{"formula": "W at a (101̄3)[12̄10] STGB in hcp Ru", "case": "substitutional solute on the Ru site, 1.5 atoms nm⁻²", "xc": "r²SCAN + Landauer transport", "remark": "this method missed its lab check on pure metals' clean boundaries; may not be converged", "impurity-induced excess boundary resistance (resistance × area) [fΩ m²]": 0.037, "area-specific resistance [fΩ m²]": 0.355, "R̄ [%]": 38.5, "ballistic Landauer conductance per unit area [×10¹⁵ S/m²]": 1.084}
{"formula": "Ta(NtBu)(NEt2)3 adsorbed on Si(100)-(2×1), with one Cl on each dimer atom", "case": "0.42 intact molecules per nm²", "xc": "HSE06-D3//r²SCAN+rVV10", "remark": "not checked against measurements; the gap nearly closes, so it's sensitive to the cell and method", "Ead (negative values indicate attraction to the surface) [eV]": -0.79}
{"formula": "dehydrated a-SiO₂ surface carrying free OH groups (1.4 per nm²) alongside strained, exposed Si atoms", "case": "C atom (bonded to 3 H and O) of intact adsorbed SiMe3(OMe), adsorption density 0.69 nm⁻²", "xc": "HSE06 ΔSCF on r²SCAN+rVV10 geometries", "remark": "not checked against measurements; one small patch, and a learned potential made the glass; the surface is metastable, as it has a lower form", "core-level C 1s binding-energy shift (relative to C bonded to 3 H and O in gaseous SiMe3(OMe)) [eV]": 1.11}
{"formula": "reaction Ta(N(CH3)2)3* → Ta(N(CH3)2)2* + N(CH3)2* on N-terminated ε-TaN(10-11)", "xc": "harmonic transition-state theory on RPBE//rev-vdW-DF2", "base-10 logarithm of the forward reaction rate constant in s⁻¹ at 200 °C": 7.7, "base-10 logarithm of the forward reaction rate constant in s⁻¹ at 300 °C": 8.6, "base-10 logarithm of the forward reaction rate constant in s⁻¹ at 400 °C": 9.2, "log10(k_rev/s⁻¹) at 300 °C, per site at unit coverages": 1.3}
{"formula": "reaction MoO(PhMe)* → Mo(PhMe)* + O* on Mo(110)", "xc": "harmonic transition-state theory on r²SCAN+rVV10//rev-vdW-DF2", "remark": "the same calculation in rev-vdW-DF2 missed its lab check on barriers; the saddle has no imaginary mode on a rigid slab", "base-10 logarithm of the forward reaction rate constant in s⁻¹ at 200 °C": 3.9, "base-10 logarithm of the forward reaction rate constant in s⁻¹ at 300 °C": 5.5, "base-10 logarithm of the forward reaction rate constant in s⁻¹ at 400 °C": 6.6, "log10(k_rev/s⁻¹) at 300 °C, per site at unit coverages": 4.3}
{"formula": "hydroxylated α-Al₂O₃(0001) (15.3 bridging OH/nm²)", "case": "C atom (in a molecule with no bond to the surface; bonded to H and 2 C) of intact adsorbed acetylacetone (enol), adsorption density 0.73 nm⁻²", "xc": "PBEsol ΔSCF on r²SCAN+rVV10 geometries", "C 1s binding energy (referenced to the vacuum level of the adsorbate-free surface, calibrated to one measured line) [eV]": 289.39}
{"formula": "clean (010) face of orthorhombic NiSi (Pnma, shortest axis b)", "case": "N atom (bonded to 2 H, and to Si of the surface) of intact adsorbed NH2, adsorption density 0.89 nm⁻²", "xc": "PBEsol ΔSCF on r²SCAN+rVV10 geometries", "remark": "not checked against measurements; the thin slab distorts; the surface is metastable, as it has a lower form", "N 1s binding energy shift relative to N bonded to 3 H in gas-phase NH₃, with the work function of the adsorbate-free surface added [eV]": -2.84}
{"formula": "zinc-blende InAs", "sg": "F-43m", "case": "Sn on As's site, charge -1, no free-carrier scattering, 1e20 defects/cm³", "xc": "PBEsol (partly with r²SCAN force constants) + T-matrix and Boltzmann transport", "remark": "the same calculation in r2SCAN missed its lab check on dopants that give free carriers; the defect's scattering is probably a little low; the host's gap nearly or wholly closes in this functional", "lattice thermal conductivity (T = 300 K, boundary mean free path Λb = 20 nm) [W/(m·K)]": 2.65, "lattice thermal conductivity (T = 300 K, boundary mean free path Λb = 100 nm) [W/(m·K)]": 5.13, "lattice thermal conductivity (T = 300 K, boundary mean free path Λb = 1000 nm) [W/(m·K)]": 9.55}